Computed values

Q: What does DFT (r2SCAN) give for an O atom (bonded to 4 In; 3.08 Å from the defect) at an O vacancy holding one H (charge -1; as H on metal; the missing O was bonded to 2 In and 1 Ga; nearest metals Ga at 1.8 Å, In at 2.0 Å, In at 2.4 Å, In at 3.4 Å and In at 3.5 Å) in amorphous In-Ga-O with In:Ga = 2:1 (remark: not checked against measurements; a learned potential made the glass; it may ionize in a larger cell; metals trap two of the electrons, and in HSE06 such forms are almost never as stable as charge +1; includes a lasting rearrangement of the glass; without the cell's charged background, about 0.2 eV higher per unit of positive charge; with the core hole its sign may differ)?
A: The initial-state O 1s core-level binding energy shift relative to the O average in the defect-free film is 0.51 eV and the change in the atom's initial-state O 1s binding energy on introducing the defect is 0.04 eV.

Q: What does harmonic transition-state theory on rev-vdW-DF2 give for the reaction Ni(iPr-amd)2* → Ni(CH3CH(CH2)NC(CH3)NCH(CH3)CH3)(iPr-amd)* + H* on Al/Ni-terminated NiAl(110) precovered with 8.5 H per nm² (1.64 nm² cell, iPr-amd: N,N'-diisopropylacetamidinate) (remark: this method missed its lab check on clean surfaces' barriers; the barrier may be too low, as DFT didn't follow the whole path; any barrier to entering the layer is left out; may be too fast, as any rise to the separated fragments isn't counted)?
A: The log10(reaction probability per collision from the gas) at 300 °C, site blocking by the layer ignored is -4.9.